Boltzmann equation in PET-OMat, on a structure that the potential relaxed and DFT didn't run on LaSeBr [P21/c], temperature: 300 finished: coherence (tunnelling) conductivity normalised to total κL at 300 K (BTE, MLIP force constants) = 16.00 %, 4-phonon scattering normalised by total scattering for heat-transporting modes at 300 K (phonon Boltzmann equation, MLFF) = 13.0 %, phonon mean free path at 50% cumulative lattice thermal conductivity at 300 K (BTE, machine-learning potential) = 5.9 nm, κL along a at 300 K (MLIP, BTE) = 0.69 W m-1 K-1, MLIP-based phonon thermal conductivity in the b direction at 300 K from Boltzmann transport theory = 0.97 W m-1 K-1, κph ∥ c (300 K, BTE, ML potential) = 1.32 W m-1 K-1
Boltzmann equation in PET-MAD, on a structure that the potential relaxed and DFT didn't run on B2O3-II, temperature: 300, grain: 20 finished: coherence (tunnelling) conductivity normalised to total κL at 300 K (BTE, MLIP force constants) = 0.31 %, 4-phonon scattering normalised by total scattering for heat-transporting modes at 300 K (phonon Boltzmann equation, MLFF) = 2.1 %, phonon mean free path at 50% cumulative lattice thermal conductivity at 300 K (BTE, machine-learning potential) = 144.5 nm, κL along a at 300 K (MLIP, BTE) = 111.78 W m-1 K-1, MLIP-based phonon thermal conductivity in the b direction at 300 K from Boltzmann transport theory = 96.89 W m-1 K-1, κph ∥ c (300 K, BTE, ML potential) = 103.64 W m-1 K-1; vs measured: B2O3 (amorphous): thermal conductivity = 0.58 W/(m K) (300 K)
Boltzmann equation in PET-MAD, on a structure that the potential relaxed and DFT didn't run on PbO2 [P4_2/mnm], temperature: 300 finished: coherence (tunnelling) conductivity normalised to total κL at 300 K (BTE, MLIP force constants) = 1.75 %, 4-phonon scattering normalised by total scattering for heat-transporting modes at 300 K (phonon Boltzmann equation, MLFF) = 10.0 %, phonon mean free path at 50% cumulative lattice thermal conductivity at 300 K (BTE, machine-learning potential) = 30.9 nm, κL along a at 300 K (MLIP, BTE) = 12.00 W m-1 K-1, MLIP-based phonon thermal conductivity in the b direction at 300 K from Boltzmann transport theory = 12.00 W m-1 K-1, κph ∥ c (300 K, BTE, ML potential) = 15.64 W m-1 K-1
Boltzmann equation in PET-MAD, on a structure that the potential relaxed and DFT didn't run on wadeite-type HfRb2Si3O9, temperature: 300 finished: coherence (tunnelling) conductivity normalised to total κL at 300 K (BTE, MLIP force constants) = 36.11 %, 4-phonon scattering normalised by total scattering for heat-transporting modes at 300 K (phonon Boltzmann equation, MLFF) = 21.0 %, phonon mean free path at 50% cumulative lattice thermal conductivity at 300 K (BTE, machine-learning potential) = 2.5 nm, κL along a at 300 K (MLIP, BTE) = 0.91 W m-1 K-1, MLIP-based phonon thermal conductivity in the b direction at 300 K from Boltzmann transport theory = 0.91 W m-1 K-1, κph ∥ c (300 K, BTE, ML potential) = 1.07 W m-1 K-1
Boltzmann equation in PET-OMAD, on a structure that the potential relaxed and DFT didn't run on ZrS2 [P-3m1], temperature: 300 finished: coherence (tunnelling) conductivity normalised to total κL at 300 K (BTE, MLIP force constants) = 1.00 %, 4-phonon scattering normalised by total scattering for heat-transporting modes at 300 K (phonon Boltzmann equation, MLFF) = 8.0 %, phonon mean free path at 50% cumulative lattice thermal conductivity at 300 K (BTE, machine-learning potential) = 49.2 nm, κL along a at 300 K (MLIP, BTE) = 15.41 W m-1 K-1, MLIP-based phonon thermal conductivity in the b direction at 300 K from Boltzmann transport theory = 15.41 W m-1 K-1, κph ∥ c (300 K, BTE, ML potential) = 1.84 W m-1 K-1; vs measured: thermal conductivity = 2.22 W/(m K)
Boltzmann equation in PET-MAD, on a structure that the potential relaxed and DFT didn't run on AlHg2CuTe4 [Pmn2_1], temperature: 300 finished: coherence (tunnelling) conductivity normalised to total κL at 300 K (BTE, MLIP force constants) = 5.60 %, 4-phonon scattering normalised by total scattering for heat-transporting modes at 300 K (phonon Boltzmann equation, MLFF) = 19.5 %, phonon mean free path at 50% cumulative lattice thermal conductivity at 300 K (BTE, machine-learning potential) = 54.9 nm, κL along a at 300 K (MLIP, BTE) = 1.34 W m-1 K-1, MLIP-based phonon thermal conductivity in the b direction at 300 K from Boltzmann transport theory = 1.13 W m-1 K-1, κph ∥ c (300 K, BTE, ML potential) = 1.30 W m-1 K-1
Boltzmann equation in PET-MAD, on a structure that the potential relaxed and DFT didn't run on CdCa4O5 [R-3m], temperature: 300 finished: coherence (tunnelling) conductivity normalised to total κL at 300 K (BTE, MLIP force constants) = 6.00 %, 4-phonon scattering normalised by total scattering for heat-transporting modes at 300 K (phonon Boltzmann equation, MLFF) = 10.0 %, phonon mean free path at 50% cumulative lattice thermal conductivity at 300 K (BTE, machine-learning potential) = 10.3 nm, κL along a at 300 K (MLIP, BTE) = 9.53 W m-1 K-1, MLIP-based phonon thermal conductivity in the b direction at 300 K from Boltzmann transport theory = 9.53 W m-1 K-1, κph ∥ c (300 K, BTE, ML potential) = 4.08 W m-1 K-1
Boltzmann equation in PET-MAD, on a structure that the potential relaxed and DFT didn't run on kesterite SnZnAg2Te4, temperature: 300 finished: coherence (tunnelling) conductivity normalised to total κL at 300 K (BTE, MLIP force constants) = 3.95 %, 4-phonon scattering normalised by total scattering for heat-transporting modes at 300 K (phonon Boltzmann equation, MLFF) = 21.2 %, phonon mean free path at 50% cumulative lattice thermal conductivity at 300 K (BTE, machine-learning potential) = 97.3 nm, κL along a at 300 K (MLIP, BTE) = 1.99 W m-1 K-1, MLIP-based phonon thermal conductivity in the b direction at 300 K from Boltzmann transport theory = 1.99 W m-1 K-1, κph ∥ c (300 K, BTE, ML potential) = 1.83 W m-1 K-1